[r2SCAN+D3(BJ)] 1T-TiSe2 (P-3m1), +3.6% uniaxial strain along [11-20], other dimensions held: mean nearest-neighbour distance = 2.542 Å, min. Ti–1NN distance = 2.542 Å, longest Ti–neighbour distance in the first coordination sphere = 2.571 Å
[PBEsol] LuSb2O4Cl (P4/mmm): elastic-constant Debye temperature TD = 350.4 K
[HSE06] MgZrIrTl (F-43m): cell volume per atom = 18 Å³ per atom
[rVV10] Pb2GeO4 (P1): CBM effective mass = 0.97 m0